Relaxed structures from a DFT study of HI adsorbed on Rh(111) precovered with 3.0 PF3 per nm²

They can include metastable forms and reference structures, such as a clean host or a free molecule. Learned potentials proposed many of the starting structures, and made any amorphous part.

A slab (F9HIP3Rh64), relaxed in rev-vdW-DF2 with the first 32 atoms held:
78
Lattice="10.7803 0 0 -5.3901 9.336 0 0 0 22.5" pbc="T T F"
Rh 0 1.556 6
Rh 2.695 1.556 6
Rh 5.39 1.556 6
Rh 8.085 1.556 6
Rh -1.347 3.89 6
Rh 1.347 3.89 6
Rh 4.043 3.89 6
Rh 6.738 3.89 6
Rh -2.695 6.224 6
Rh 0 6.224 6
Rh 2.695 6.224 6
Rh 5.39 6.224 6
Rh -4.043 8.558 6
Rh -1.348 8.558 6
Rh 1.348 8.558 6
Rh 4.043 8.558 6
Rh 1.347 0.778 8.2
Rh 4.043 0.778 8.2
Rh 6.738 0.778 8.2
Rh 9.433 0.778 8.2
Rh 0 3.112 8.2
Rh 2.695 3.112 8.2
Rh 5.39 3.112 8.2
Rh 8.085 3.112 8.2
Rh -1.347 5.446 8.2
Rh 1.347 5.446 8.2
Rh 4.043 5.446 8.2
Rh 6.738 5.446 8.2
Rh -2.695 7.78 8.2
Rh 0 7.78 8.2
Rh 2.695 7.78 8.2
Rh 5.39 7.78 8.2
Rh 2.689 0.002 10.355
Rh 5.387 0.005 10.38
Rh 8.083 0.001 10.358
Rh 10.777 0.004 10.379
Rh 1.336 2.336 10.378
Rh 4.034 2.339 10.378
Rh 6.738 2.34 10.373
Rh 9.429 2.337 10.38
Rh -2.697 4.676 10.378
Rh -0.005 4.67 10.358
Rh 2.69 4.674 10.379
Rh 5.385 4.672 10.356
Rh -1.355 7.001 10.376
Rh 1.342 7.003 10.38
Rh 4.036 7.004 10.38
Rh 6.731 7.005 10.381
Rh 2.686 1.557 12.519
Rh 8.071 1.559 12.529
Rh -1.356 3.898 12.528
Rh 1.331 3.896 12.523
Rh 4.035 3.895 12.527
Rh 6.725 3.894 12.52
Rh -0.008 6.226 12.527
Rh 5.383 6.225 12.526
Rh -4.05 8.566 12.526
Rh -1.36 8.566 12.521
Rh 1.336 8.568 12.523
Rh 4.026 8.565 12.523
Rh 5.375 1.554 12.609
Rh -0.01 1.56 12.708
Rh -2.703 6.229 12.707
Rh 2.688 6.227 12.707
P -0.022 1.554 14.837
P 2.69 6.218 14.838
P -2.688 6.251 14.838
I 5.486 1.788 15.221
F 10.09 0.354 15.623
F 1.348 1.571 15.638
F -0.726 2.727 15.632
F 2.066 4.994 15.622
F 7.367 5.101 15.65
F -1.313 6.207 15.619
F 4.061 6.279 15.624
F 1.95 7.365 15.637
F -3.318 7.473 15.624
H 4.116 0.995 15.712

A slab (F9HIP3Rh64), relaxed in rev-vdW-DF2 with the first 32 atoms held:
78
Lattice="10.7803 0 0 -5.3901 9.336 0 0 0 22.5" pbc="T T F"
Rh 0 1.556 6
Rh 2.695 1.556 6
Rh 5.39 1.556 6
Rh 8.085 1.556 6
Rh -1.347 3.89 6
Rh 1.347 3.89 6
Rh 4.043 3.89 6
Rh 6.738 3.89 6
Rh -2.695 6.224 6
Rh 0 6.224 6
Rh 2.695 6.224 6
Rh 5.39 6.224 6
Rh -4.043 8.558 6
Rh -1.348 8.558 6
Rh 1.348 8.558 6
Rh 4.043 8.558 6
Rh 1.347 0.778 8.2
Rh 4.043 0.778 8.2
Rh 6.738 0.778 8.2
Rh 9.433 0.778 8.2
Rh 0 3.112 8.2
Rh 2.695 3.112 8.2
Rh 5.39 3.112 8.2
Rh 8.085 3.112 8.2
Rh -1.347 5.446 8.2
Rh 1.347 5.446 8.2
Rh 4.043 5.446 8.2
Rh 6.738 5.446 8.2
Rh -2.695 7.78 8.2
Rh 0 7.78 8.2
Rh 2.695 7.78 8.2
Rh 5.39 7.78 8.2
Rh 2.694 0.006 10.375
Rh 8.071 0.007 10.374
Rh 1.346 2.342 10.374
Rh 4.04 2.334 10.356
Rh 6.728 2.346 10.378
Rh 9.426 2.339 10.355
Rh -0.004 4.675 10.38
Rh 2.685 4.666 10.373
Rh 5.385 4.668 10.377
Rh 8.08 4.67 10.379
Rh -1.35 7.007 10.38
Rh 1.34 7.006 10.365
Rh 4.035 6.995 10.363
Rh 6.736 7.003 10.358
Rh 0 9.332 10.402
Rh 5.38 9.335 10.383
Rh -0.008 1.563 12.521
Rh 2.688 1.563 12.526
Rh 5.367 1.581 12.525
Rh 8.088 1.589 12.515
Rh -1.358 3.894 12.525
Rh 4.029 3.895 12.523
Rh -2.709 6.236 12.522
Rh -0.014 6.223 12.525
Rh 2.695 6.21 12.516
Rh 5.384 6.239 12.525
Rh -4.063 8.564 12.522
Rh 1.333 8.578 12.587
Rh 4.07 8.579 12.58
Rh 1.338 3.893 12.708
Rh 6.726 3.902 12.713
Rh -1.367 8.564 12.708
P 1.307 3.845 14.838
P 6.676 4.001 14.839
P -1.441 8.569 14.836
I 2.778 8.351 14.879
H 8.219 0.611 15.415
F 4.67 0.392 15.643
F 2.081 2.706 15.615
F -0.068 3.713 15.61
F 5.299 4.183 15.599
F 7.475 5.13 15.605
F -0.811 7.358 15.642
F -2.821 8.622 15.604
F 7.205 2.776 15.704
F 1.877 5.068 15.673

A slab (F9HIP3Rh64), relaxed in rev-vdW-DF2 with the first 32 atoms held:
78
Lattice="10.7803 0 0 -5.3901 9.336 0 0 0 22.5" pbc="T T F"
Rh 0 1.556 6
Rh 2.695 1.556 6
Rh 5.39 1.556 6
Rh 8.085 1.556 6
Rh -1.347 3.89 6
Rh 1.347 3.89 6
Rh 4.043 3.89 6
Rh 6.738 3.89 6
Rh -2.695 6.224 6
Rh 0 6.224 6
Rh 2.695 6.224 6
Rh 5.39 6.224 6
Rh -4.043 8.558 6
Rh -1.348 8.558 6
Rh 1.348 8.558 6
Rh 4.043 8.558 6
Rh 1.347 0.778 8.2
Rh 4.043 0.778 8.2
Rh 6.738 0.778 8.2
Rh 9.433 0.778 8.2
Rh 0 3.112 8.2
Rh 2.695 3.112 8.2
Rh 5.39 3.112 8.2
Rh 8.085 3.112 8.2
Rh -1.347 5.446 8.2
Rh 1.347 5.446 8.2
Rh 4.043 5.446 8.2
Rh 6.738 5.446 8.2
Rh -2.695 7.78 8.2
Rh 0 7.78 8.2
Rh 2.695 7.78 8.2
Rh 5.39 7.78 8.2
Rh 2.691 0.003 10.356
Rh 8.085 0.001 10.361
Rh 10.77 0.007 10.376
Rh 1.334 2.34 10.381
Rh 4.036 2.338 10.38
Rh 6.737 2.334 10.378
Rh 9.43 2.335 10.381
Rh -2.69 4.665 10.37
Rh -0.005 4.67 10.37
Rh 2.683 4.678 10.382
Rh 5.385 4.669 10.358
Rh -1.344 6.998 10.368
Rh 1.346 7.003 10.38
Rh 4.032 7.008 10.377
Rh 6.726 7.008 10.358
Rh 0.001 9.333 10.373
Rh 2.688 1.557 12.523
Rh 8.073 1.566 12.526
Rh 1.351 3.889 12.524
Rh 4.039 3.897 12.524
Rh 6.712 3.899 12.524
Rh 5.402 6.226 12.52
Rh -4.039 8.548 12.518
Rh -1.368 8.576 12.517
Rh 1.335 8.564 12.521
Rh 4.031 8.566 12.524
Rh 5.382 1.555 12.611
Rh -1.366 3.908 12.604
Rh -2.723 6.24 12.592
Rh -0.023 6.232 12.602
Rh -0.005 1.556 12.7
Rh 2.694 6.23 12.701
P -1.465 5.541 14.456
P 0.02 1.461 14.837
P 2.793 6.276 14.837
I 5.447 1.6 15.241
F -2.645 4.868 15.331
F -0.301 4.859 15.348
F -1.446 6.909 15.326
F 0.257 0.068 15.546
F 4.115 6.778 15.542
H 4.894 0.085 15.61
F 1.1 2.279 15.643
F 9.529 1.893 15.665
F 2.626 4.94 15.657
F 1.781 7.167 15.661

A slab (F9HIP3Rh64), relaxed in rev-vdW-DF2 with the first 32 atoms held:
78
Lattice="10.7803 0 0 -5.3901 9.336 0 0 0 22.5" pbc="T T F"
Rh 0 1.556 6
Rh 2.695 1.556 6
Rh 5.39 1.556 6
Rh 8.085 1.556 6
Rh -1.347 3.89 6
Rh 1.347 3.89 6
Rh 4.043 3.89 6
Rh 6.738 3.89 6
Rh -2.695 6.224 6
Rh 0 6.224 6
Rh 2.695 6.224 6
Rh 5.39 6.224 6
Rh -4.043 8.558 6
Rh -1.348 8.558 6
Rh 1.348 8.558 6
Rh 4.043 8.558 6
Rh 1.347 0.778 8.2
Rh 4.043 0.778 8.2
Rh 6.738 0.778 8.2
Rh 9.433 0.778 8.2
Rh 0 3.112 8.2
Rh 2.695 3.112 8.2
Rh 5.39 3.112 8.2
Rh 8.085 3.112 8.2
Rh -1.347 5.446 8.2
Rh 1.347 5.446 8.2
Rh 4.043 5.446 8.2
Rh 6.738 5.446 8.2
Rh -2.695 7.78 8.2
Rh 0 7.78 8.2
Rh 2.695 7.78 8.2
Rh 5.39 7.78 8.2
Rh 2.689 0.002 10.356
Rh 8.083 0.002 10.358
Rh 10.776 0.005 10.38
Rh -1.351 2.338 10.38
Rh 1.34 2.335 10.379
Rh 4.034 2.339 10.378
Rh 6.732 2.335 10.38
Rh -2.698 4.675 10.376
Rh -0.004 4.671 10.358
Rh 2.688 4.677 10.378
Rh 5.386 4.672 10.355
Rh -1.356 6.999 10.378
Rh 1.343 7.003 10.379
Rh 4.038 7.003 10.379
Rh 6.732 7.006 10.381
Rh -0.005 9.333 10.373
Rh 2.688 1.56 12.527
Rh 8.071 1.561 12.523
Rh -1.353 3.896 12.527
Rh 1.334 3.901 12.523
Rh 4.037 3.898 12.519
Rh 6.725 3.897 12.521
Rh -0.011 6.227 12.528
Rh 5.38 6.226 12.526
Rh -4.047 8.563 12.526
Rh -1.357 8.567 12.52
Rh 1.339 8.569 12.528
Rh 4.029 8.569 12.523
Rh 5.385 1.57 12.609
Rh -0.006 1.561 12.707
Rh -2.703 6.229 12.708
Rh 2.687 6.23 12.707
P 0.001 1.564 14.838
P -2.714 6.205 14.838
P 2.687 6.247 14.837
I 5.231 1.351 15.22
F 0.647 0.353 15.624
F 9.417 1.616 15.636
F 0.737 2.725 15.622
F -1.977 5.042 15.618
F 3.335 5.042 15.639
F 6.694 6.125 15.624
F 1.32 6.296 15.632
F -2.091 7.412 15.65
F 3.412 7.415 15.62
H 5.256 2.932 15.716

A slab (F9HIP3Rh64), relaxed in rev-vdW-DF2 with the first 32 atoms held:
78
Lattice="10.7803 0 0 -5.3901 9.336 0 0 0 22.5" pbc="T T F"
Rh 0 1.556 6
Rh 2.695 1.556 6
Rh 5.39 1.556 6
Rh 8.085 1.556 6
Rh -1.347 3.89 6
Rh 1.347 3.89 6
Rh 4.043 3.89 6
Rh 6.738 3.89 6
Rh -2.695 6.224 6
Rh 0 6.224 6
Rh 2.695 6.224 6
Rh 5.39 6.224 6
Rh -4.043 8.558 6
Rh -1.348 8.558 6
Rh 1.348 8.558 6
Rh 4.043 8.558 6
Rh 1.347 0.778 8.2
Rh 4.043 0.778 8.2
Rh 6.738 0.778 8.2
Rh 9.433 0.778 8.2
Rh 0 3.112 8.2
Rh 2.695 3.112 8.2
Rh 5.39 3.112 8.2
Rh 8.085 3.112 8.2
Rh -1.347 5.446 8.2
Rh 1.347 5.446 8.2
Rh 4.043 5.446 8.2
Rh 6.738 5.446 8.2
Rh -2.695 7.78 8.2
Rh 0 7.78 8.2
Rh 2.695 7.78 8.2
Rh 5.39 7.78 8.2
Rh 2.695 4.665 10.347
Rh 2.69 0.001 10.373
Rh 8.074 0.008 10.377
Rh 10.769 0.011 10.409
Rh 1.343 2.327 10.365
Rh 4.042 2.33 10.357
Rh 6.738 2.343 10.381
Rh 9.433 2.33 10.377
Rh -0.013 4.675 10.36
Rh 5.395 4.671 10.373
Rh 8.078 4.666 10.378
Rh -1.357 7.012 10.376
Rh 1.341 7.008 10.36
Rh 4.041 7.007 10.364
Rh 6.73 7.011 10.361
Rh 0 9.33 10.403
Rh 2.704 1.577 12.522
Rh 5.365 1.581 12.521
Rh 8.073 1.581 12.524
Rh -1.35 3.916 12.522
Rh 1.347 3.918 12.511
Rh 4.012 3.898 12.517
Rh -2.708 6.234 12.52
Rh -0.01 6.208 12.52
Rh 2.686 6.184 12.521
Rh 5.38 6.236 12.527
Rh -4.057 8.55 12.529
Rh 1.325 8.573 12.577
Rh 4.056 8.57 12.576
Rh 0.011 1.583 12.725
Rh 6.722 3.902 12.711
Rh -1.368 8.561 12.712
P 0.227 1.87 14.829
P 6.669 3.973 14.84
I 2.674 8.136 14.848
P -1.449 8.529 14.84
H 7.997 0.347 15.54
F 1.614 2.279 15.472
F -0.662 2.941 15.585
F 5.33 4.35 15.593
F 7.622 4.958 15.626
F -0.808 7.316 15.63
F -2.832 8.55 15.604
F 4.642 0.35 15.666
F 6.997 2.667 15.68
F -0.073 0.66 15.812

A slab (F9HIP3Rh64), relaxed in rev-vdW-DF2 with the first 32 atoms held:
78
Lattice="10.7803 0 0 -5.3901 9.336 0 0 0 22.5" pbc="T T F"
Rh 0 1.556 6
Rh 2.695 1.556 6
Rh 5.39 1.556 6
Rh 8.085 1.556 6
Rh -1.347 3.89 6
Rh 1.347 3.89 6
Rh 4.043 3.89 6
Rh 6.738 3.89 6
Rh -2.695 6.224 6
Rh 0 6.224 6
Rh 2.695 6.224 6
Rh 5.39 6.224 6
Rh -4.043 8.558 6
Rh -1.348 8.558 6
Rh 1.348 8.558 6
Rh 4.043 8.558 6
Rh 1.347 0.778 8.2
Rh 4.043 0.778 8.2
Rh 6.738 0.778 8.2
Rh 9.433 0.778 8.2
Rh 0 3.112 8.2
Rh 2.695 3.112 8.2
Rh 5.39 3.112 8.2
Rh 8.085 3.112 8.2
Rh -1.347 5.446 8.2
Rh 1.347 5.446 8.2
Rh 4.043 5.446 8.2
Rh 6.738 5.446 8.2
Rh -2.695 7.78 8.2
Rh 0 7.78 8.2
Rh 2.695 7.78 8.2
Rh 5.39 7.78 8.2
Rh -0.002 0.007 10.378
Rh 2.691 0.002 10.359
Rh 5.385 0.007 10.379
Rh 8.081 0.004 10.357
Rh 1.34 2.334 10.378
Rh 4.038 2.333 10.379
Rh 6.732 2.336 10.379
Rh 9.426 2.337 10.381
Rh -2.698 4.672 10.38
Rh -0.006 4.669 10.356
Rh 2.691 4.669 10.377
Rh 5.388 4.669 10.356
Rh -1.358 7.004 10.378
Rh 1.335 7.009 10.376
Rh 4.036 7.005 10.38
Rh 6.734 7.005 10.379
Rh 2.688 1.558 12.527
Rh 8.078 1.557 12.527
Rh -1.354 3.899 12.527
Rh 1.337 3.898 12.523
Rh 4.036 3.898 12.519
Rh 6.723 3.897 12.523
Rh -0.006 6.228 12.523
Rh 5.38 6.227 12.524
Rh -4.051 8.567 12.526
Rh -1.362 8.565 12.525
Rh 1.342 8.561 12.528
Rh 4.028 8.561 12.52
Rh 2.698 6.223 12.611
Rh -0.007 1.561 12.706
Rh 5.384 1.558 12.708
Rh -2.702 6.229 12.708
P -0.004 1.581 14.838
P 5.383 1.57 14.838
P -2.741 6.242 14.838
I 2.412 6.266 15.219
F 4.716 0.378 15.635
F 10.122 0.384 15.639
F 1.369 1.622 15.623
F 6.753 1.595 15.629
F -0.714 2.758 15.62
F 4.68 2.752 15.629
F 7.332 5.063 15.623
F -3.434 7.434 15.613
F -1.385 6.237 15.656
H 3.795 5.523 15.752
